compound; space group; method; result
In5IrYb; No. 123; r2SCAN; "5s orbital population per In atom (occupied states) 1.0; centre of gravity of the occupied In 5s states with respect to the Fermi energy -5.81 eV; 5p orbital population per In atom (occupied states) 1.9; centre of gravity of the occupied In 5p states with respect to the Fermi energy -3.35 eV"
Ga4La3Sc2; No. 12; r2SCAN; "5d orbital population per La atom (occupied states) 2.1; centre of gravity of the occupied La 5d states with respect to the Fermi energy -1.45 eV; 4f orbital population per La atom (occupied states) 0.1; centre of gravity of the occupied La 4f states with respect to the Fermi energy -0.90 eV; 3d orbital population per Sc atom (occupied states) 1.7; centre of gravity of the occupied Sc 3d states with respect to the Fermi energy -1.05 eV"
Al2NNb3Ni; No. 227; r2SCAN; "2p orbital population per N atom (occupied states) 4.0; centre of gravity of the occupied N 2p states with respect to the Fermi energy -5.95 eV"
CuLaNi; No. 187; r2SCAN; "3d orbital population per Cu atom (occupied states) 9.7; centre of gravity of the occupied Cu 3d states with respect to the Fermi energy -3.33 eV"
Ag2Ba3Si2; No. 12; r2SCAN; "5p orbital population per Ba atom (occupied states) 6.0; centre of gravity of the occupied Ba 5p states with respect to the Fermi energy -13.94 eV; 4d orbital population per Ag atom (occupied states) 9.9; centre of gravity of the occupied Ag 4d states with respect to the Fermi energy -4.90 eV; 3p orbital population per Si atom (occupied states) 3.7; centre of gravity of the occupied Si 3p states with respect to the Fermi energy -1.72 eV"
Cu2MnPd6; No. 12; r2SCAN; "3d orbital population per Mn atom (occupied states) 5.4; centre of gravity of the occupied Mn 3d states with respect to the Fermi energy -2.94 eV; 4d orbital population per Pd atom (occupied states) 9.4; centre of gravity of the occupied Pd 4d states with respect to the Fermi energy -2.51 eV; 3d orbital population per Cu atom (occupied states) 9.8; centre of gravity of the occupied Cu 3d states with respect to the Fermi energy -2.11 eV"
Ga3Zr5; No. 193; r2SCAN; "4d orbital population per Zr atom (occupied states) 2.9; centre of gravity of the occupied Zr 4d states with respect to the Fermi energy -1.33 eV; 4s orbital population per Ga atom (occupied states) 1.1; centre of gravity of the occupied Ga 4s states with respect to the Fermi energy -6.25 eV; 4p orbital population per Ga atom (occupied states) 2.5; centre of gravity of the occupied Ga 4p states with respect to the Fermi energy -1.72 eV"
Ag3Br2F6Ge; No. 12; r2SCAN; "4p orbital population per Br atom (occupied states) 5.3; centre of gravity of the occupied Br 4p states with respect to the Fermi energy -2.51 eV; 2p orbital population per F atom (occupied states) 5.6; centre of gravity of the occupied F 2p states with respect to the Fermi energy -3.89 eV"
PbS3Ti; No. 62; r2SCAN; "6s orbital population per Pb atom (occupied states) 1.9; occupied Pb 6s band centre relative to the VBM -7.00 eV; 6p orbital population per Pb atom (occupied states) 1.5; 3d orbital population per Ti atom (occupied states) 2.5; 3p orbital population per S atom (occupied states) 4.6; occupied S 3p band centre relative to the VBM -2.56 eV"
Ge2HfZn; No. 129; r2SCAN; "4p orbital population per Ge atom (occupied states) 3.0; centre of gravity of the occupied Ge 4p states with respect to the Fermi energy -3.90 eV"
AsSb2Se; No. 8; r²SCAN+rVV10; "5s orbital population per Sb atom (occupied states) 1.8; centre of gravity of the occupied Sb 5s states with respect to the Fermi energy -9.15 eV; 5p orbital population per Sb atom (occupied states) 2.8; centre of gravity of the occupied Sb 5p states with respect to the Fermi energy -3.80 eV; 4s orbital population per As atom (occupied states) 1.8; centre of gravity of the occupied As 4s states with respect to the Fermi energy -11.00 eV"
CaNi2Si; No. 194; r2SCAN; "3d orbital population per Ni atom (occupied states) 9.0; centre of gravity of the occupied Ni 3d states with respect to the Fermi energy -2.02 eV; 3p orbital population per Si atom (occupied states) 3.5; centre of gravity of the occupied Si 3p states with respect to the Fermi energy -3.58 eV"
Cu4La5Zn; No. 123; r2SCAN; "5d orbital population per La atom (occupied states) 2.4; centre of gravity of the occupied La 5d states with respect to the Fermi energy -1.82 eV; 4f orbital population per La atom (occupied states) 0.2; centre of gravity of the occupied La 4f states with respect to the Fermi energy -1.32 eV; 3d orbital population per Cu atom (occupied states) 9.7; centre of gravity of the occupied Cu 3d states with respect to the Fermi energy -3.02 eV"
Cs2PdSb2; Cmcm; r²SCAN+rVV10; "5p orbital population per Cs atom (occupied states) 6.0; occupied Cs 5p band centre relative to the VBM -9.32 eV; 4d orbital population per Pd atom (occupied states) 9.4; occupied Pd 4d band centre relative to the VBM -2.07 eV; 5s orbital population per Sb atom (occupied states) 1.7; occupied Sb 5s band centre relative to the VBM -8.54 eV"
NaNp2PdS4; No. 63; r2SCAN; "4d orbital population per Pd atom (occupied states) 9.1; centre of gravity of the occupied Pd 4d states with respect to the Fermi energy -2.49 eV; 6d orbital population per Np atom (occupied states) 2.2; 5f orbital population per Np atom (occupied states) 4.1; centre of gravity of the occupied Np 5f states with respect to the Fermi energy -0.86 eV; 3p orbital population per S atom (occupied states) 4.6"
palladium; No. 139; r2SCAN; "4d orbital population per Pd atom (occupied states) 9.3; centre of gravity of the occupied Pd 4d states with respect to the Fermi energy -2.48 eV"
Co2Si4Y3; No. 12; r2SCAN; "4d orbital population per Y atom (occupied states) 2.3; centre of gravity of the occupied Y 4d states with respect to the Fermi energy -2.62 eV; 3d orbital population per Co atom (occupied states) 7.9; centre of gravity of the occupied Co 3d states with respect to the Fermi energy -2.11 eV; 3p orbital population per Si atom (occupied states) 2.9; centre of gravity of the occupied Si 3p states with respect to the Fermi energy -3.15 eV"
AlMn5Nb4; No. 123; r2SCAN; "4d orbital population per Nb atom (occupied states) 4.3; centre of gravity of the occupied Nb 4d states with respect to the Fermi energy -2.72 eV; 3d orbital population per Mn atom (occupied states) 5.8; centre of gravity of the occupied Mn 3d states with respect to the Fermi energy -2.31 eV; 3p orbital population per Al atom (occupied states) 2.6; centre of gravity of the occupied Al 3p states with respect to the Fermi energy -3.53 eV"
Ga3Pt4Sr2Ti; No. 115; r2SCAN; "3d orbital population per Ti atom (occupied states) 2.8; centre of gravity of the occupied Ti 3d states with respect to the Fermi energy -2.20 eV; 5d orbital population per Pt atom (occupied states) 9.0; centre of gravity of the occupied Pt 5d states with respect to the Fermi energy -3.78 eV; 4s orbital population per Ga atom (occupied states) 1.4; centre of gravity of the occupied Ga 4s states with respect to the Fermi energy -6.82 eV"
InNa6Sn2; No. 166; r2SCAN; "5s orbital population per In atom (occupied states) 1.3; centre of gravity of the occupied In 5s states with respect to the Fermi energy -5.74 eV; 5p orbital population per In atom (occupied states) 2.5; centre of gravity of the occupied In 5p states with respect to the Fermi energy -2.09 eV; 5s orbital population per Sn atom (occupied states) 1.6; centre of gravity of the occupied Sn 5s states with respect to the Fermi energy -6.92 eV"
Cs2CaH4; I4/mmm; r2SCAN; "5p orbital population per Cs atom (occupied states) 6.0; occupied Cs 5p band centre relative to the VBM -7.84 eV; 1s orbital population per H atom (occupied states) 1.6; occupied H 1s band centre relative to the VBM -0.76 eV"
Pu3SeI7; P3m1; r²SCAN+rVV10; "6d orbital population per Pu atom (occupied states) 2.0; 5f orbital population per Pu atom (occupied states) 5.3; occupied Pu 5f band centre relative to the VBM -0.60 eV; 4p orbital population per Se atom (occupied states) 4.4; occupied Se 4p band centre relative to the VBM -1.84 eV; 5p orbital population per I atom (occupied states) 5.1"
La2GeSi; Amm2; r2SCAN; "5d orbital population per La atom (occupied states) 2.2; centre of gravity of the occupied La 5d states with respect to the Fermi energy -1.94 eV; 4f orbital population per La atom (occupied states) 0.1; centre of gravity of the occupied La 4f states with respect to the Fermi energy -1.68 eV; 4s orbital population per Ge atom (occupied states) 1.3; centre of gravity of the occupied Ge 4s states with respect to the Fermi energy -8.63 eV"
Mn3Si5; No. 118; r2SCAN; "3d orbital population per Mn atom (occupied states) 6.2; centre of gravity of the occupied Mn 3d states with respect to the Fermi energy -1.98 eV; 3p orbital population per Si atom (occupied states) 2.7; centre of gravity of the occupied Si 3p states with respect to the Fermi energy -4.61 eV"
In3SnSr; No. 63; r2SCAN; "5p orbital population per Sn atom (occupied states) 3.0; centre of gravity of the occupied Sn 5p states with respect to the Fermi energy -3.08 eV"
Ge3Na2P3; No. 12; r2SCAN; "4s orbital population per Ge atom (occupied states) 1.4; occupied Ge 4s band centre relative to the VBM -8.57 eV; 4p orbital population per Ge atom (occupied states) 2.6; 3p orbital population per P atom (occupied states) 3.8; occupied P 3p band centre relative to the VBM -2.78 eV"
Co3TaTi2; No. 123; r2SCAN; "3d orbital population per Ti atom (occupied states) 2.9; centre of gravity of the occupied Ti 3d states with respect to the Fermi energy -2.31 eV; 5d orbital population per Ta atom (occupied states) 4.2; centre of gravity of the occupied Ta 5d states with respect to the Fermi energy -2.71 eV; 3d orbital population per Co atom (occupied states) 7.7; centre of gravity of the occupied Co 3d states with respect to the Fermi energy -2.70 eV"
F9Rb3VZn2; No. 164; r²SCAN+U; "4p orbital population per Rb atom (occupied states) 6.0; occupied Rb 4p band centre relative to the VBM -10.98 eV; 3d orbital population per Zn atom (occupied states) 10; occupied Zn 3d band centre relative to the VBM -6.59 eV; 3d orbital population per V atom (occupied states) 3.4; occupied V 3d band centre relative to the VBM -0.69 eV"
BaLa3Se4; No. 194; r²SCAN+rVV10; "5p orbital population per Ba atom (occupied states) 6.0; centre of gravity of the occupied Ba 5p states with respect to the Fermi energy -14.48 eV; 5d orbital population per La atom (occupied states) 2.1; 4f orbital population per La atom (occupied states) 0.2; centre of gravity of the occupied La 4f states with respect to the Fermi energy -2.38 eV; 4p orbital population per Se atom (occupied states) 4.7"
(NH4)2Mn3(P2O7)2·2H2O; P21/c; r²SCAN+U+rVV10; "3p orbital population per P atom (occupied states) 1.1; occupied P 3p band centre relative to the VBM -6.51 eV; 2p orbital population per O atom (occupied states) 5.1; occupied O 2p band centre relative to the VBM -4.34 eV"
K2YNpO6; Fm-3m; r2SCAN; "5f orbital population per Np atom (occupied states) 3.5; occupied Np 5f band centre relative to the VBM -1.93 eV; 2p orbital population per O atom (occupied states) 4.7; occupied O 2p band centre relative to the VBM -1.72 eV"
Ag2Si2Sr; No. 129; r2SCAN; "4d orbital population per Ag atom (occupied states) 9.7; centre of gravity of the occupied Ag 4d states with respect to the Fermi energy -5.46 eV; 3p orbital population per Si atom (occupied states) 3.3; centre of gravity of the occupied Si 3p states with respect to the Fermi energy -2.69 eV"